First-principles data

| compound | symmetry | system | method | remark | cell volume per atom [Å³ per atom] |
|---|---|---|---|---|---|
| KRbCrH5 | Pmmm | - | DFT-HSE06 | not the ground state | 17.1 |
| Zr2TiAu | P4/mmm | +0.8% equibiaxial strain in (100) | r2SCAN-L | - | 20.3 |
| SrCa5As3At3 | Cm | at 6 gigapascals | DFT-PBEsol | - | 27.7 |
| Ga2Sb | P6_3/mmc | - | DFT-r2SCAN | - | 22.0 |
| CsNaLiSb | R3m | - | B3PW91 | - | 39.0 |
| Y4O | Pm-3m | - | OFR2 | - | 23.8 |
| Mg7S2Se2Te3 | C2/m | - | DFT-r2SCAN | - | 22.1 |
| ZnGa2S2Te2 | C2 | - | DFT-r2SCAN | - | 26.0 |
| Mo2CuRh | P4/mmm | - | PET-MAD-S 1.6 (machine-learned potential) | - | 14.0 |
| Li2ZnSnSe2Te2 | C2 | - | r2SCAN+rVV10 | - | 27.1 |
| Ba2Te2SeS | P1 | +1.2% equibiaxial strain in (001) | PET-OMat-S (machine-learned potential) | - | 38.3 |
| Sc4PAsBi2 | P2/m | at 1 gigapascals | MACE-MPA-0 (machine-learned potential) | - | 22.8 |
| Hf2WAl3 | R-3m | - | rev-vdW-DF2 | - | 17.5 |
| K2Ag2SeTe | P-6m2 | - | SCAN+rVV10 | - | 28.5 |
| ilmenite-type zinc metastannate | R-3 | - | r2SCAN+rVV10 | - | 11.3 |
| HfPd | Cmcm | - | r2SCAN+SOC | - | 18.5 |
| CrIr3 | Pm-3m | +1.5% equibiaxial strain in (110) | DFT-r2SCAN | - | 14.1 |
| BaYPd2Al4 | Amm2 | - | DFT-PBEsol | - | 21.0 |
| LaSc3Se4O4 | C2 | - | DFT-PBEsol | - | 16.5 |
| InAl2PAs2 | I-4m2 | [110] axis strained uniaxially by -1% | GFN1-xTB (tight binding) | - | 23.2 |
| Cs2PbF6 | P-3m1 | at 1.5 gigapascals | vdW-DF3-opt2 | - | 18.6 |
| Zr2Pt2GeSi | R3m | - | PET-OMat-S (machine-learned potential) | - | 19.5 |
| Li2H4O2BrI | Pmm2 | [001] axis strained uniaxially by +1% | DFT-r2SCAN | - | 14.3 |
| CsAgCdO2 | C2/m | - | DFT-HSE06 | - | 21.1 |